Computed values

## amorphous InGaZnO4 of low density (5.24 g/cm³), O atom (bonded to 2 Ga and 1 Zn; 2.57 Å from the defect) at interstitial H (charge -1; as a hydroxyl; nearest metals Ga at 2.4 Å, Zn at 2.5 Å, Ga at 2.6 Å, Zn at 2.6 Å and Zn at 3.0 Å)
LAK on r2SCAN geometries results
remark: such values missed their lab check; a learned potential made the glass; metals trap two of the electrons, and in HSE06 such forms are almost never as stable as charge +1; includes a lasting rearrangement of the glass
¹⁷O C_Q: 4.49 MHz

## hydroxylated α-Al2O3(0001), with 15.3 bridging OH per nm², surface Al atom (bonded to 5 O; 1.4 Å below the adsorbate-free surface's top heavy atom) beside the adsorbed product of the step O-H* + MoF6 → O-MoF5* + HF, coverage 0.73 per nm²
PBEsol ΔSCF on r2SCAN+rVV10 geometries results
remark: its lab check passed, but had no case like this; its calibration, in a metal, may not carry over; the product may have lower forms
Al 2p3/2 XPS peak position on a binding-energy scale zeroed at the adsorbate-free surface's vacuum level and calibrated with one measured line: 77.85 eV

## methyl-functionalized amorphous SiO₂ (model of SiOCH) with 2.8 Si-CH₃/nm² and 1.4 OH/nm², bis(2,4-dimethylpentadienyl)ruthenium adsorbed on a full inhibitor layer of (dimethylamino)trimethylsilane (bound by SiMe3(NMe2) + H* → SiC3H9* + C2H7N; 0.7 per nm²), cell footprint 1.45 nm², gas pressure set to 10 Pa
transition-state theory on optB88-vdW//r2SCAN+rVV10 results
remark: not checked against measurements; one patch of a glass that a learned potential made; the slab may have a lower form; with estimated vibrations
log10 θ_mol,eq (fractional, non-reactive) at 250 °C: -7.2

## loss of I⁻ from SeI₄ on gas-phase electron attachment to leave neutral SeI₃
r2SCAN-D4//ωB97X-D3(BJ) results
remark: not checked against measurements
thermodynamic threshold energy at 0 K: -2.42 eV